First-principles data

Q: What does PBEsol give for HfMo2Si2C5 (P3m1)?
A: The density of states within about 0.2 eV of the Fermi level is 0.361 states/eV per atom.

Q: What does PBEsol give for trigonal InGaPSb (P3m1, no. 156)?
A: The density of states within about 0.2 eV of the Fermi level is 0.168 states/eV per atom and the mean Fermi velocity is 3.427 10⁵ m/s.

Q: What does WC give for cubic Fr2MoAgI6 (Fm-3m, no. 225) (remark: doubtful: the gap is so narrow that the bands may be crossed or inverted)?
A: The theoretical band gap is 0.14 eV.

Task: estimate the r2SCAN+D3(BJ) result for rhombohedral BaGa2H6 (R3m, no. 160).
Answer: theoretical band gap 3.13 eV